Calculated properties

ωB97M-V//ωB97X-D3(BJ) predicts that gas-phase BH3(CO) fragmentation yielding BH3 and CO (remark: not checked against measurements) has a bond dissociation energy at 0 K of 1.05 eV.

r2SCAN-D4//ωB97X-D3(BJ) gives the gas-phase dissociation GeMe(NMe2) → Ge(NMe2) + CH3 (remark: not checked against measurements) a bond dissociation energy at 0 K of 2.50 eV.

PBE0-D3(BJ)//ωB97X-D3(BJ) gives the gas-phase dissociation CoI(CO)3 → CoI(CO)2 + CO (remark: not checked against measurements; a ground state's spin is unsure) a bond dissociation energy at 0 K of 1.03 eV.

r2SCAN-D4//ωB97X-D3(BJ) gives the gas-phase dissociation Ga(C5Me5)Me2 → GaMe2 + C5Me5 (remark: not checked against measurements) a bond dissociation energy at 0 K of 2.51 eV.